r²SCAN predicts that monoclinic LiMgZrTaN4 (C2, monoclinic) has a V/N of 10.9 Å³ per atom.
r2SCAN+rVV10 predicts that the tetragonal BaPdGa6 (1 1 1) surface (P4/mmm, tetragonal) has a work function φ of 3.74 eV.